Q: What does r2SCAN give for CaHf2ZrN4 in P2/m, monoclinic?
A: The compression modulus is 228 GPa.